Calculated properties

substitutional Zn on the Al site at the Σ5 (310)[001] symmetric tilt grain boundary in L1₂-ordered Al<sub>3</sub>Sc, one solute atom per 1.06 nm² by GGA-PBEsol (remark: not checked against measurements) => Rice-Wang change in the work of separation per solute atom (negative if embrittling) (solute at its most stable site on either fracture surface) 0.13 eV
Cl at the Ru(0001)/bcc Ta(110) coincidence interface, one solute atom per 0.76 nm², matched at 6:5 surface cells, rotated by 19.5°, Ta strained by 0.2% and -1.8% by r²SCAN (remark: this method missed its lab check; an idealized interface, with no sites tried inside the Ta; the conductor would break within itself first) => Rice-Wang change in the work of separation per solute atom (negative if embrittling) (solute on the Ta fracture surface) -5.68 eV, change in the work of separation per area (solute on the Ta fracture surface) -1.20 J/m²
Ar at the Cu(111)/bcc Ta(110) coincidence interface, one solute atom per 0.78 nm², matched at 14:10 surface cells, rotated by 10.2°, Ta strained by 3.1% and -2.7% by RPBE (remark: the same calculation in r2SCAN missed its lab check; an idealized interface, with no sites tried inside the Ta; the conductor would break within itself first) => Rice-Wang change in the work of separation per solute atom (negative if embrittling) (solute on the Cu fracture surface) -5.06 eV
W-segregated Rh(111)/TiN(001) coincidence interface, one solute atom per 1.00 nm², matched at 16:11 surface cells, rotated by 4.3°, TiN strained by 2.4% and -0.8% by RPBE (remark: the same calculation in r2SCAN missed its lab check; an idealized interface, with no sites tried inside the TiN) => Rice-Wang change in the work of separation per solute atom (negative if embrittling) (solute on the Rh fracture surface) -0.18 eV
Ag at the coincidence-lattice interface between Ir(111) and Si-terminated 3C-SiC(111), one solute atom per 0.77 nm², matched at 4:3 surface cells, rotated by 30°, SiC strained by 1.9% and 1.9% by GGA-PBEsol (remark: the same calculation in r2SCAN missed its lab check; an idealized interface, with no sites tried inside the SiC; the conductor would break within itself first; includes a transfer of charge that parted faces wouldn't have) => Rice-Wang change in the work of separation per solute atom (negative if embrittling) (solute on the SiC fracture surface) -0.78 eV
Ni impurity at the coincidence-matched Mo(110)/bilayer-graphene heterointerface, one solute atom per 1.12 nm², matched at 16:22 surface cells, rotated by 6.2°, graphene strained by -0.1% and -2.6% by r2SCAN+rVV10 (remark: the same calculation in r2SCAN missed its lab check; an idealized interface, with no sites tried inside the graphene) => Rice-Wang change in the work of separation per solute atom (negative if embrittling) (solute on the graphene fracture surface) 3.79 eV, change in the work of separation per area (solute on the graphene fracture surface) 0.54 J/m²
Zn at the Σ9 (111)/(-1-15)[1-10] asymmetric tilt grain boundary in fcc Cu, one solute atom per 1.00 nm² by RPBE (remark: only its sign in r2SCAN was checked against measurements) => Rice-Wang change in the work of separation per solute atom (negative if embrittling) (solute left where the cleavage finds it) -0.09 eV
Cu at the Σ3 (111)[1-10] symmetric tilt grain boundary in bcc W, one solute atom per 0.70 nm² by RPBE (remark: only its sign in r2SCAN was checked against measurements) => Rice-Wang change in the work of separation per solute atom (negative if embrittling) (solute at its most stable site on either fracture surface) -0.72 eV